First-principles data

compound & space group & case & theory & remark & result \\
\hline
Cr3Si-type NiV$_{3}$ & - & - & GGA-PBEsol & - & enthalpy of formation -0.17 eV/atom \\
Ba$_{2}$O$_{6}$PbSn & P4/mmm & pressure: 4 GPa & r²SCAN & - & average volume per atom 14.6 Å³ per atom \\
rock-salt scandium arsenide & - & - & GGA-PBEsol & - & polycrystalline Poisson's ratio ν (Hill average) 0.243; polycrystalline longitudinal sound velocity 5.826 km s⁻¹; polycrystalline transverse sound velocity 3.395 km s⁻¹; Debye temperature (elastic) 414.0 K \\
GaInNSb & Pm & - & SCAN & - & DOS within ~0.2 eV of E$_{F}$ 0.198 states/eV per atom \\
CuO$_{2}$Rb$_{3}$ & P2$_{1}$/c & - & GGA-PBEsol & - & calculated lowest direct bandgap 1.512 eV \\
AuSe & P63mc & - & r2SCAN+rVV10 & doubtful: it includes the strain energy of another functional's geometry & ΔE relative to C2/m (form 1) 255.8 meV/atom \\
CoBi2GeO6 & R3 & -2.25% biaxial strain in the (0001) plane & DFT-LDA & - & average volume per atom 11.3 Å³ per atom \\
GeSi$_{3}$ & P3m1 & - & GGA-PBE & - & average volume per atom 21.2 Å³ per atom \\
YSc2BN4 & I-4m2 & - & GGA-PBE & - & calculated energy band gap 0.00 eV \\
N$_{3}$NbTi$_{2}$ & I4/mmm & ε$_{biax}$ = +2.4% in the (001) plane & r²SCAN & - & DOS within ~0.2 eV of E$_{F}$ 0.441 states/eV per atom \\
OSTi$_{2}$ & Imm2 & -2% uniaxial deformation along [100] & GGA-PBEsol & - & average volume per atom 12.0 Å³ per atom \\
ScAlO3 & P4/mbm & - & r²SCAN & - & enthalpy of formation -3.35 eV/atom \\